Calculated properties

* ZrPt3Si2 (zirconium platinum silicide) [P6/mmm], using the ZrCo3Si2 cell parameters: BEEF-vdW electronic density of states near the Fermi level (within about 0.2 eV) 0.461 states/eV per atom
* NbTiSi (niobium titanium silicide) [Fmmm]: HSE electronic density of states near the Fermi level (within about 0.2 eV) 0.522 states/eV per atom
* Zr2MoAu [Fm-3m], +3% biaxial strain in the (001) plane: r2SCAN+D3(BJ)-ATM+SOC electronic density of states near the Fermi level (within about 0.2 eV) 0.814 states/eV per atom, average vF 3.700 10⁵ m/s, total energy per atom referenced to zero strain 20.30 meV per atom, mean in-plane stress σ∥ (positive = tensile) 5.944 GPa
* Sc2AsTe [P6_3/mmc]: GGA-PBEsol electronic density of states near the Fermi level (within about 0.2 eV) 0.515 states/eV per atom
* Au-Cu compound AuCu5 [P-62m]: HISS+SOC electronic density of states near the Fermi level (within about 0.2 eV) 0.229 states/eV per atom
* C15 LaCo2 [Fd-3m]: GGA-PBEsol electronic density of states near the Fermi level (within about 0.2 eV) 1.243 states/eV per atom, degree of spin polarisation around EF -36.64 %, max. atomic spin moment ms 0.285 μ_B
* Fe-Ni compound FeNi7 [Fm-3m]: GGA-PBEsol electronic density of states near the Fermi level (within about 0.2 eV) 1.209 states/eV per atom, degree of spin polarisation around EF -74.98 %, G_VRH 110.1 GPa, polycrystalline Young's modulus (Hill) 284.6 GPa, elastic stiffness constant C11 318.8 GPa, elastic stiffness constant C12 184.4 GPa
* Ni-Au-Zn compound Ni2AuZn [Cmmm]: DFT-LDA (remark: doubtful: the average over energy may be far from the value at the Fermi level itself, and can even change the other way) electronic density of states near the Fermi level (within about 0.2 eV) 0.589 states/eV per atom
* Cu-Pt compound CuPt4 [I4/m], +0.8% biaxial strain parallel to (001): GGA-PBEsol electronic density of states near the Fermi level (within about 0.2 eV) 1.249 states/eV per atom, total energy per atom referenced to zero strain 1.101 meV per atom, mean in-plane stress σ∥ (positive = tensile) 1.461 GPa
* MgTiCu2 [P4/mmm]: GGA-PBEsol electronic density of states near the Fermi level (within about 0.2 eV) 0.665 states/eV per atom, average vF 3.714 10⁵ m/s, degree of spin polarisation around EF 21.39 %, G_VRH 40.07 GPa, polycrystalline Young's modulus (Hill) 105.8 GPa, elastic stiffness constant C11 117.0 GPa
* Al4NAs3 [Amm2], +1% biaxial strain in the (010) plane: r2SCAN+rVV10 (remark: doubtful: the average over energy may be far from the value at the Fermi level itself, and can even change the other way) electronic density of states near the Fermi level (within about 0.2 eV) 0.083 states/eV per atom
* Pt2S2SeTe [Pm], applied [010]–[100] shear of +0.75%: r2SCAN+D3(BJ) electronic density of states near the Fermi level (within about 0.2 eV) 0.176 states/eV per atom, total energy per atom referenced to zero strain 0.139 meV per atom, shear stress τ 0.272 GPa
* Ta2NbSiC4 [P3m1]: GGA-PBEsol electronic density of states near the Fermi level (within about 0.2 eV) 0.467 states/eV per atom, G_VRH 76.44 GPa, polycrystalline Young's modulus (Hill) 204.9 GPa, elastic stiffness constant C11 331.9 GPa, elastic stiffness constant C12 135.2 GPa, elastic stiffness constant C13 153.9 GPa
* PdCu2Sn2 [P-6m2]: GGA-PBEsol electronic density of states near the Fermi level (within about 0.2 eV) 0.282 states/eV per atom, G_VRH 34.87 GPa, polycrystalline Young's modulus (Hill) 94.72 GPa, elastic stiffness constant C11 163.4 GPa, elastic stiffness constant C12 113.9 GPa, elastic stiffness constant C13 54.58 GPa
* Co-Cu compound CoCu2 [C2/m]: GGA-PBEsol electronic density of states near the Fermi level (within about 0.2 eV) 0.987 states/eV per atom, degree of spin polarisation around EF -68.02 %, G_VRH 67.31 GPa, polycrystalline Young's modulus (Hill) 179.8 GPa, max. atomic spin moment ms 1.583 μ_B, VRH Poisson's ratio 0.335
* Nb-Ru-Ir-Co compound NbRuIrCo [Pmmm], -1.6% biaxial strain parallel to (001): r2SCAN+rVV10 electronic density of states near the Fermi level (within about 0.2 eV) 0.779 states/eV per atom, average vF 4.254 10⁵ m/s, total energy per atom referenced to zero strain 10.86 meV per atom, mean in-plane stress σ∥ (positive = tensile) -8.082 GPa
* BaPtAl6 [P4/mmm]: rSCAN electronic density of states near the Fermi level (within about 0.2 eV) 0.276 states/eV per atom
* Ti-Ir-Zn compound Ti4IrZn3 [P4/mmm], using the Sc4IrZn3 cell parameters: GGA-PBEsol electronic density of states near the Fermi level (within about 0.2 eV) 0.961 states/eV per atom
* Ti-Nb-Al compound TiNbAl4 [F-43m], using the LuNbAl4 cell parameters: TM electronic density of states near the Fermi level (within about 0.2 eV) 0.526 states/eV per atom
* TaNbCN [P63mc]: HSE electronic density of states near the Fermi level (within about 0.2 eV) 0.220 states/eV per atom
* Sc4C2SbP [P-6m2]: r²SCAN electronic density of states near the Fermi level (within about 0.2 eV) 0.218 states/eV per atom
* MnPd2PtO6 [Cmmm], +1.5% biaxial strain in the (001) plane: TASK electronic density of states near the Fermi level (within about 0.2 eV) 0.328 states/eV per atom, degree of spin polarisation around EF -20.05 %, max. atomic spin moment ms 4.370 μ_B
* Rh-Cu-Ga compound Rh2CuGa [Fm-3m]: HSE electronic density of states near the Fermi level (within about 0.2 eV) 0.472 states/eV per atom, average vF 7.142 10⁵ m/s
* Nb-V-Mn compound Nb2VMn3 [P4/mmm], biaxially strained by +3% in the (110) plane, cell otherwise fixed: r2SCAN+rVV10 electronic density of states near the Fermi level (within about 0.2 eV) 0.293 states/eV per atom, total energy per atom referenced to zero strain 38.22 meV per atom, mean in-plane stress σ∥ (positive = tensile) 14.32 GPa
* Be-Zr-Ti compound Be4ZrTi [Immm], -1% biaxial strain parallel to (001): r²SCAN electronic density of states near the Fermi level (within about 0.2 eV) 0.485 states/eV per atom, total energy per atom referenced to zero strain 2.234 meV per atom, mean in-plane stress σ∥ (positive = tensile) -2.977 GPa
* Sc-Co-Ga compound Sc2Co3Ga [R-3m]: HSE electronic density of states near the Fermi level (within about 0.2 eV) 0.458 states/eV per atom, G_VRH 52.95 GPa, polycrystalline Young's modulus (Hill) 141.9 GPa, elastic stiffness constant C11 235.7 GPa, elastic stiffness constant C12 73.98 GPa, elastic stiffness constant C13 115.1 GPa
* TaGeSi [Cmmm]: HISS+SOC electronic density of states near the Fermi level (within about 0.2 eV) 0.219 states/eV per atom
* Mg-Ir-Cu-Sn compound Mg4IrCuSn2 [P-6m2]: optB88-vdW electronic density of states near the Fermi level (within about 0.2 eV) 0.272 states/eV per atom
* La-Y-Hf compound La2YHf [Pmmm]: MS0 electronic density of states near the Fermi level (within about 0.2 eV) 1.156 states/eV per atom, average vF 3.269 10⁵ m/s
* CrIrS (chromium iridium sulfide) [Cmcm]: HSE12 electronic density of states near the Fermi level (within about 0.2 eV) 0.261 states/eV per atom
* CaMnRhP2 [I-4m2], -1% uniaxial strain along [100]: DFT-LDA electronic density of states near the Fermi level (within about 0.2 eV) 0.436 states/eV per atom, total energy per atom referenced to zero strain 1.155 meV per atom, uniaxial stress (+ tensile, − compressive) -2.479 GPa
* TiMoCu [P4/nmm], +1.5% biaxial strain in the (100) plane, other dimensions held: HSE electronic density of states near the Fermi level (within about 0.2 eV) 0.388 states/eV per atom